Task: estimate the r2SCAN result for the hydrogen interstitial (H_i) in the vicinity of the SiO₂–4H-SiC(11̄00) interface (d = 0.9 Å from interface 1 into a-SiO₂, bonding: 1 O (q = +1), 1 O (q = -1)) (remark: one site in one model; shallow levels aren't counted; the H stays a proton, with its electrons on the stack's own atoms).
Answer: stable charge with the Fermi level at the VBM of 4H-SiC 1 e and stable charge with the Fermi level at the CBM of 4H-SiC -1 e